Simulation summary

With optPBE-vdW, we obtain for LaB2C6 in No. 191 (remark: doubtful: the cell and its end members may not have kept one structure) an excess enthalpy over a mechanical mixture of P6/mmm LaC8 and P6/mmm LaB8 of -307.3 meV/atom.
With optPBE-vdW, we obtain for LaB4C4 in No. 187 (remark: doubtful: the cell and its end members may not have kept one structure) an excess enthalpy over a mechanical mixture of P6/mmm LaC8 and P6/mmm LaB8 of -358.9 meV/atom.